Computed values

formula  symmetry  theory  result
CaHgI4  P2/m  r2SCAN+rVV10  E_vac − E_CBM (monolayer) 4.99 eV; layer thickness d (between outermost atomic centres) 3.62 Å; bulk interlayer spacing 6.95 Å; shortest interatomic distance between layers 4.22 Å
Pa(PO4)F2  Pmmn, orthorhombic  r2SCAN+rVV10  E_vac − E_CBM (monolayer) 5.40 eV; layer thickness d (between outermost atomic centres) 6.38 Å; bulk interlayer spacing 7.08 Å; shortest interatomic distance between layers 3.01 Å
UHCl2  P6_3/mmc, hexagonal  r2SCAN+rVV10  E_vac − E_CBM (monolayer) 3.12 eV; layer thickness d (between outermost atomic centres) 3.58 Å; relaxation strain of the exfoliated layer 0.0 %; bulk interlayer spacing 6.45 Å; shortest interatomic distance between layers 3.65 Å
Gd2GeI2  P-3m1  r2SCAN+rVV10  E_vac − E_CBM (monolayer) 4.40 eV; layer thickness d (between outermost atomic centres) 7.19 Å; relaxation strain of the exfoliated layer 0.0 %; bulk interlayer spacing 10.64 Å; shortest interatomic distance between layers 4.25 Å
Pb2ZnO2Cl2  C2/m, monoclinic  r2SCAN+rVV10  E_vac − E_CBM (monolayer) 2.33 eV; layer thickness d (between outermost atomic centres) 3.61 Å; bulk interlayer spacing 6.37 Å; shortest interatomic distance between layers 3.53 Å
ZrSnTe4  Cmc2_1, orthorhombic  r2SCAN+rVV10  E_vac − E_CBM (monolayer) 3.99 eV; layer thickness d (between outermost atomic centres) 7.58 Å; bulk interlayer spacing 8.22 Å; shortest interatomic distance between layers 3.87 Å
ZrSeS  P2_1/m, monoclinic  r2SCAN+rVV10  E_vac − E_CBM (monolayer) 5.21 eV; layer thickness d (between outermost atomic centres) 3.19 Å; relaxation strain of the exfoliated layer 0.0 %; bulk interlayer spacing 6.07 Å; shortest interatomic distance between layers 3.65 Å
SiAsSe3  R-3, rhombohedral  r2SCAN+rVV10  E_vac − E_CBM (monolayer) 3.71 eV; layer thickness d (between outermost atomic centres) 4.00 Å; relaxation strain of the exfoliated layer 0.0 %; bulk interlayer spacing 7.22 Å; shortest interatomic distance between layers 3.92 Å